First-principles data

With r2SCAN, we obtain for the (100) surface of monoclinic ZnSeF (space group C2, #5) (10.2 Å film) a γ_surf of 0.4 J m⁻².

With PBEsol, we obtain for the (010) surface of monoclinic La6CO5 (space group C2/m, #12) (10.9 Å film) a γ_surf of 1.2 J m⁻².

With PBEsol, we obtain for the (010) surface of orthorhombic MnPt5Ni6 (space group Cmmm, #65) (11.2 Å film) a γ_surf of 2.3 J m⁻².

Calculations on the (110) surface of cubic SrLaCoH6 (space group F-43m, #216) (10.3 Å film) with HSE06 (remark: doubtful: it includes the strain energy of another functional's geometry) yield a γ_surf of 0.9 J m⁻².